BeMg3O4 (beryllium magnesium oxide) (I-42m) / DFT (PBEsol) / computed band gap Eg 3.9 eV
Sr2AlNbO6 (Fm-3m), +1% biaxial strain in the (111) plane / hybrid DFT (HSE06) / cell volume per atom 12 Å³/atom